formula, case, method, remark, mean Born effective charge of Zr along a [e], mean Born effective charge of Zr along b [e], mean Born effective charge of Zr along c [e], mean Born effective charge of O along a [e], mean Born effective charge of O along b [e], mean Born effective charge of O along c [e]
perovskite BaZrO3:Hf (6 Hf_Zr per 8 f.u.), "one quasi-random cell, stress-free, space group P4/mmm, pseudocubic axes a ≤ b ≤ c", PBEsol on r2SCAN+rVV10 geometries, not checked against measurements, 5.96, 5.96, 6.15, -2.89, -2.89, -2.90